DFT results

[r²SCAN] Ca₂MgPt₄Sb₃ in P-4m2: wavelength (dip in reflectance) = 440 nm, reflectance (dip in reflectance) = 36 %
[r²SCAN] Mg4Ni3Pd in R-3m: wavelength (dip in reflectance) = 450 nm, reflectance (dip in reflectance) = 50 %
[r²SCAN] Sc6As2Te3S in C2/m: wavelength (dip in reflectance) = 490 nm, reflectance (dip in reflectance) = 29 %
[r²SCAN] V₆InGa in Pm-3: wavelength (dip in reflectance) = 700 nm, reflectance (dip in reflectance) = 53 %
[r²SCAN] Nb₂Pd₂Pt in Immm: wavelength (dip in reflectance) = 480 nm, reflectance (dip in reflectance) = 50 %
[r2SCAN+rVV10] SrAg₂GeTe₄ in I222: wavelength (dip in reflectance) = 410 nm, reflectance (dip in reflectance) = 32 %
[r²SCAN] YIr₃Ge₂ in P6/mmm: wavelength (dip in reflectance) = 420 nm, reflectance (dip in reflectance) = 35 %
[r²SCAN] La₂Ag₃Al₅ in P-4m2: wavelength (dip in reflectance) = 750 nm, reflectance (dip in reflectance) = 58 %
[r²SCAN] YW₂Si₂C in P4/mmm: wavelength (dip in reflectance) = 400 nm, reflectance (dip in reflectance) = 44 %
[r²SCAN] LaSc₂Ge₄ in Immm: wavelength (dip in reflectance) = 530 nm, reflectance (dip in reflectance) = 42 %
[r²SCAN] SrAgAl₂ in Cmcm: wavelength (dip in reflectance) = 630 nm, reflectance (dip in reflectance) = 47 %
[r²SCAN] BaCaMgAu₂ in I-4m2: wavelength (dip in reflectance) = 660 nm, reflectance (dip in reflectance) = 63 %
[r²SCAN] SrPd₄In₆ in I-42m: wavelength (dip in reflectance) = 700 nm, reflectance (dip in reflectance) = 55 %
[r²SCAN] SrCaSn2 in P4/mmm: wavelength (dip in reflectance) = 470 nm, reflectance (dip in reflectance) = 40 %
[r²SCAN] inverse Heusler Mn₂NiGa in F-43m: wavelength (dip in reflectance) = 540 nm, reflectance (dip in reflectance) = 41 %
[r²SCAN] NiCo₈S₈ pentlandite: wavelength (dip in reflectance) = 670 nm, reflectance (dip in reflectance) = 55 %
[r²SCAN] RaRh₄O₈ in R-3m: wavelength (dip in reflectance) = 720 nm, reflectance (dip in reflectance) = 13 %
[r²SCAN] LaScP in P4/nmm: wavelength (dip in reflectance) = 430 nm, reflectance (dip in reflectance) = 30 %
[r²SCAN] Zr₃Ru₂IrGa₃ in P-62m: wavelength (dip in reflectance) = 680 nm, reflectance (dip in reflectance) = 43 %
[r²SCAN] ZrZn₅ in Cmmm: wavelength (dip in reflectance) = 430 nm, reflectance (dip in reflectance) = 47 %
[r²SCAN] BaZn₄Ge₃ in P4/mmm: wavelength (dip in reflectance) = 600 nm, reflectance (dip in reflectance) = 52 %
[r²SCAN] Y₂Pd₃Al₅ in Ibam: wavelength (dip in reflectance) = 460 nm, reflectance (dip in reflectance) = 42 %
[r²SCAN] LaGeF in Cmcm: wavelength (dip in reflectance) = 450 nm, reflectance (dip in reflectance) = 34 %
[r²SCAN] Ce2PS in I41/amd: wavelength (dip in reflectance) = 720 nm, reflectance (dip in reflectance) = 18 %
[r²SCAN] Ca₆RhGa₂ in P-62m: wavelength (dip in reflectance) = 390 nm, reflectance (dip in reflectance) = 38 %
[r²SCAN] CaMg₃Zn₈ in R3m: wavelength (dip in reflectance) = 620 nm, reflectance (dip in reflectance) = 74 %
[r²SCAN] PuRh3 in Pm-3m: wavelength (dip in reflectance) = 520 nm, reflectance (dip in reflectance) = 57 %
[r²SCAN] AgRhSe4 in P2/m: wavelength (dip in reflectance) = 420 nm, reflectance (dip in reflectance) = 43 %
[r²SCAN] Ca₅Au₂Ge₂ in Cmce: wavelength (dip in reflectance) = 570 nm, reflectance (dip in reflectance) = 33 %
[r²SCAN] Y₂NiGa in P4/mmm: wavelength (dip in reflectance) = 440 nm, reflectance (dip in reflectance) = 46 %
[r²SCAN] ScHf₂Ga₉ in P4/mmm: wavelength (dip in reflectance) = 600 nm, reflectance (dip in reflectance) = 57 %
[r2SCAN+rVV10] La4PSe3 in I4/mmm: wavelength (dip in reflectance) = 630 nm, reflectance (dip in reflectance) = 9 %